Calculated properties

With DFT-LDA, we obtain for Ni on the Ir site in Ru2IrCo [#187] (25% Ni) (remark: doubtful: the run may have ended in a false, metastable or unconverged electronic or spin state) an average DOS within approximately ±0.4 eV of the Fermi level of 1.237 states/eV per atom, a net spin magnetic moment per cell of 0.004 Bohr magnetons and a maximum atom-resolved spin moment of 0.003 Bohr magnetons.